Calculated properties

Calculations on the reaction Ru(EtCp)2 → C14H17Ru* + H* (by C-H scission; Ru(EtCp)2 = bis(ethylcyclopentadienyl)ruthenium) at a full inhibitor layer of methanethiol (bound by MeSH → CH3S* + ½ H2; 6.3 per nm²), less one molecule per cell, on bare Ru(0001) slab (surface cell area 1.57 nm²) with optB88-vdW//r²SCAN+rVV10 (remark: not checked against measurements) yield a TS energy relative to separated reactants of 0.49 eV, an activation energy E$_{a}$ referenced to the adsorbed state of 1.42 eV, a ΔE‡ shift of the TS level by the inhibitor (inhibited − uninhibited, best site on each) of 2.17 eV and a reaction energy from the separated reactants to the adsorbed products of -0.06 eV.
Calculations on the reaction [C5H7O2]* + MoOCl4 → Cl* + [C5H7O2]MoOCl3* at a full inhibitor layer of acetylacetone (enol) (bound by Hacac + OH* → C5H7O2* + H2O; 3.6 per nm²) on a-Al$_{2}$O$_{3}$ (7.2 OH/nm²) (1.11 nm² surface unit cell, gas-phase pressure of 10 Pa) with transition-state theory on optB88-vdW//r²SCAN+rVV10 (remark: not checked against measurements; a higher saddle may lie on the way; a product has no bond to the surface, and might desorb; an unconfirmed saddle; one patch of a glass that a learned potential made; the adsorbed precursor is ionized, so this holds only at about one per cell; the slab has a lower form; with estimated vibrations) yield a base-10 logarithm of the per-site net rate in s⁻¹ at 250 °C, assuming no competing reactions of -21.4, a base-10 logarithm of the per-site net rate in s⁻¹ at 400 °C, assuming no competing reactions of -16.7 and a base-10 logarithm of the per-site net rate in s⁻¹ at 550 °C, assuming no competing reactions of -13.7.
Calculations on the gas-phase reaction SbMe2(OSiMe3) → SbMe2 + OSiMe3 with ωB97M-V//PBE0-D3(BJ) (remark: not checked against measurements) yield a bond dissociation enthalpy (BDE) at 298 K of 360.8 kJ mol⁻¹, a Δ$_{r}$G (298 K, 1 bar) of 308 kJ mol⁻¹, a Δ$_{r}$G (500 K, 1 bar) of 270 kJ mol⁻¹ and a Δ$_{r}$G (700 K, 1 bar) of 233 kJ mol⁻¹.
Calculations on ZrO$_{2}$ in the antipolar Pbca structure with a cation-site Si doping level of 6.25% (-1% biaxial strain relative to the polar phase's (001) plane, lowest-energy orientation for this phase, one Zr$_{30}$Si$_{2}$O$_{64}$ SQS cell) with r²SCAN+rVV10 yield a CN_eff(Si) of 4.7, a mean bond length at Si sites of 1.762 Å, a CN_eff(Zr) of 6.7, a mean bond length at Zr sites of 2.147 Å, a CN_eff(O) of 3.2 and a mean bond length at O sites of 2.099 Å.
With r²SCAN+rVV10//rev-vdW-DF2, we obtain for the (011) surface of HfSi [Pnma] (outer planes as cut: Si2/Si2/Hf2/Hf2 at depths of 0.0/0.7/1.5/2.2 Å, axes: 6.9 × 3.8 × 5.2 Å) (remark: not checked against measurements) a surface energy per unit area (at mid-range chemical potentials) of 2.36 J m-2.
Calculations on a stack of monoclinic HfO2(010) between TiN(001) electrodes with DFT (PBEsol) (remark: one small model of the interface) yield an electrons gained by the electrode per interface area (QTAIM/Bader) of -0.98 per nm².
Calculations on the gas-phase reaction Ga(iBu)Cl2 → GaCl2 + iBu with a collision-limit estimate on CCSD(T)//PBE0-D3(BJ) (remark: not checked against measurements) yield an upper-limit estimate of log10(k$_{∞}$ / s⁻¹) at T = 200 °C of -14.5, an upper-limit estimate of log10(k$_{∞}$ / s⁻¹) at T = 300 °C of -8.4 and an upper-limit estimate of log10(k$_{∞}$ / s⁻¹) at T = 400 °C of -4.2.
Calculations on the reaction [C5H4N]* + Mo(CO)6 → [C5H4N]Mo(CO)5* + CO at a full inhibitor layer of pyridine (bound by pyridine → C5H4N* + ½ H2; 4.7 per nm²) on bare W(110) (1.48 nm² cell, gas at 10 Pa) with transition-state theory on optB88-vdW//r²SCAN+rVV10 (remark: not checked against measurements; a higher saddle may lie on the way; with estimated vibrations) yield a base-10 logarithm of the per-site net rate in s⁻¹ at 150 °C, assuming no competing reactions of -34.5, a base-10 logarithm of the per-site net rate in s⁻¹ at 250 °C, assuming no competing reactions of -28.4 and a base-10 logarithm of the per-site net rate in s⁻¹ at 350 °C, assuming no competing reactions of -24.2.
With DFT (r2SCAN), we obtain for a Ga dangling bond (backed by two As and one O) near the interface of Al2O3 on cation-terminated In0.5Ga0.5As(001) (0.5 Å into the In0.5Ga0.5As from interface 1, the upper cation-terminated (001) face of In0.5Ga0.5As against Al2O3, total charge 0, reaction: Ga-H → bare Ga + H in a nearby bond) (remark: one path at one site in one model; the bonds that change differ from those named; not checked against measurements) a forward activation energy of 1.67 eV.
Calculations on vacancy-assisted Ag migration in hexagonal Ti$_{5}$Si$_{3}$ [P6$_{3}$/mcm] (substitutional on the Ti site, paired with V_Ti) with RPBE on r²SCAN geometries (remark: not checked against measurements) yield a solute–vacancy binding enthalpy at 0 K (positive when the pair is bound) of 0.22 eV.
Calculations on a near-interface N dangling bond with two Si back bonds for Si$_{3}$N$_{4}$ on polar-oriented Al$_{0.25}$Ga$_{0.75}$N (3.3 Å into the amorphous Si3N4 from interface 2, the N face, (000-1), of Al0.25Ga0.75N against Si3N4, total charge 0, reaction: N• + H2 → N-H + H) with HISS (remark: one path at one site in one model; the released atom ends up bonded, not free; an end point may not be fully relaxed; the reactants have a lower arrangement; not checked against measurements) yield an initial-state energy relative to the isolated neutral dangling bond and gas-phase H$_{2}$ of 0.49 eV.
Calculations on Re lattice-matched in-plane to an Pt(111) substrate with RPBE (remark: the same calculation in r2SCAN+rVV10 missed its lab check on wetting) yield a ΔE$_{f}$ (ML 1) per atom vs. unstrained bulk metal, negative for wetting of 0.63 eV, an energy cost per atom of growing monolayer 2 from strain-free bulk metal of -0.40 eV, an energy cost per atom of growing monolayer 3 from strain-free bulk metal of 0.10 eV, a Δγ for the first monolayer, bulk-metal reference of 1.47 J m-2, an adsorption energy per atom of the first monolayer, free-atom reference (positive = exothermic) of 6.41 eV and an energy of the substrate-capped first monolayer relative to the uncapped overlayer, per film atom of -0.93 eV.
With r²SCAN+rVV10, we obtain for the band of the rock of NH2 bonded to Al (6 modes per cell) on (10$\bar{1}$0) face of AlN whose topmost Al atoms each carry one NH$_{2}$ and whose topmost N atoms each carry one H (0.9 nm² surface cell) a participation of the named motion in the band of 66 %.
With r²SCAN + T-matrix and Boltzmann transport, we obtain for a Si interstitial in InP (BTE-RTA, T = 300 K, q = +2, n$_{def}$ = 1e20 cm⁻³, carrier-phonon scattering not included) (remark: this method missed its lab check on dopants that give free carriers; the defect's scattering is probably a little low) a ν at 50% cumulative κ$_{L}$ of 1.1 THz and a cutoff phonon mean free path for 50% accumulation of κ$_{lat}$ of 670 nm.
Calculations on the 2D heterojunction of monolayer GaSe and polar α-In$_{2}$Se$_{3}$-structured monolayer Ga$_{2}$Se$_{3}$ (1×1 top layer, 1×1 polar bottom layer strained to fit, its intrinsic dipole pointing to GaSe above its fourfold side) with r²SCAN+rVV10 (remark: not checked against measurements) yield an E$_{b}$ of 15.16 meV Å⁻², an interlayer gap Δz between the interfacial atomic planes of 3.280 Å, a vacuum-to-vacuum electrostatic potential step (top minus bottom) of 1.283 V and a number of electrons transferred per unit area from the polar layer to GaSe of 0.52 ×10¹² cm⁻².
With DD-PBE0 on HSE06 geometries, we obtain for a pair made of Hf replacing Si and an O-site vacancy in alpha-quartz SiO$_{2}$ [P3$_{2}$21] (charge -1, spin 1/2, about C1 symmetry, nucleus: O with 2 Si at 1.59 to 1.68 Å, 3.82 Å from the atom with the most spin) (remark: a lower, rearranged state exists) an isotropic hyperfine interaction with the oxygen-17 nucleus of -23.9 MHz, an anisotropic ¹⁷O hyperfine coupling constant b (A∥ = a + 2b) of -2.14 MHz, a ¹⁷O nuclear quadrupole coupling e²Qq/h of -5.00 MHz and a Voronoi atomic spin population ρ of 0.021 electrons.
Calculations on gaseous InMe(hfac)⁺ (singlet, cation of: (hexafluoroacetylacetonato)(methyl)indium) with ωB97X-D3(BJ) yield an In–C distance (center to ligand) of 2.084 Å, an In–O distance (center to ligand) of 2.050 Å, a smallest C–In–O bond angle of 136 deg, a θ$_{max}$(C–In–O) of 137 deg and a θ(O–In–O) of 88 deg.
Calculations on the bimolecular oxidative-addition reaction between CuCl(g) and N$_{2}$H$_{4}$(g) producing Cu(NH$_{2}$)$_{2}$Cl(g) with transition-state theory with Eckart tunneling on r²SCAN-D4//ωB97X-D3(BJ) (remark: the same calculation in ωB97M-V missed its lab check on rates; spin-contaminated; may be far slower at low pressure; the pair may be trapped as a complex) yield a base-10 logarithm of the limiting high-pressure rate constant k$_{∞}$ in cm³ molecule⁻¹ s⁻¹ at 100 °C of -9.3, a base-10 logarithm of the limiting high-pressure rate constant k$_{∞}$ in cm³ molecule⁻¹ s⁻¹ at 200 °C of -9.3, a base-10 logarithm of the limiting high-pressure rate constant k$_{∞}$ in cm³ molecule⁻¹ s⁻¹ at 300 °C of -9.3 and a base-10 logarithm of the limiting high-pressure rate constant k$_{∞}$ in cm³ molecule⁻¹ s⁻¹ at 400 °C of -9.2.
With B2GP-PLYP-D3(BJ)//ωB97X-D3(BJ), we obtain for the gas-phase dissociative electron attachment e⁻ + SnCl2Br → SnClBr⁻ + Cl (remark: not checked against measurements) a thermochemical threshold at 0 K of 0.17 eV.
With DFT (r2SCAN), we obtain for the (221)[1$\bar{1}$0] Σ9 symmetric tilt grain boundary in fcc silver a largest interstitial void radius, measured to the nearest nucleus of 2.25 Å.
With PBE0-D3(BJ)//ωB97X-D3(BJ), we obtain for electron-impact ion-pair formation from gas-phase RuO$_{2}$F giving RuOF⁺ and O⁻ (remark: not checked against measurements) a thermochemical threshold at 0 K of 12.41 eV.
Calculations on the bond scission of adsorbed CNH that gives CN* and H* on cobalt (0001) with harmonic transition-state theory on RPBE//rev-vdW-DF2 yield a log10 k$_{f}$(200 °C) in s⁻¹ of 4.5, a log10 k$_{f}$(300 °C) in s⁻¹ of 5.9, a log10 k$_{f}$(400 °C) in s⁻¹ of 6.9 and a log10 of the site-normalized backward rate constant in s⁻¹ at unit coverages, 300 °C of 4.7.
With optB88-vdW//rev-vdW-DF2, we obtain for cyclo[CH$_{2}$CH$_{2}$CH$_{2}$CH$_{2}$CH]* on Al/Rh-terminated RhAl(110) (remark: the same calculation in rev-vdW-DF2 missed its lab check) a formation energy ΔE$_{f}$ with respect to gaseous CH$_{4}$ and H$_{2}$ of 3.77 eV.
Calculations on an O atom (bonded to 1 In and 2 Zn; 3.40 Å from the defect) at an O vacancy holding one H (charge +1; as H on metal; the missing O was bonded to 3 In and 1 Zn; nearest metals In at 2.0 Å, In at 2.3 Å, In at 2.5 Å, Zn at 2.6 Å and Zn at 2.6 Å) in amorphous indium zinc oxide with an atomic In:Zn ratio of 1:1 with DFT (r2SCAN) (remark: such values missed their lab check; a learned potential made the glass) yield a ¹⁷O C_Q of 3.26 MHz and an asymmetry η$_{Q}$ of the quadrupole coupling tensor of 0.19.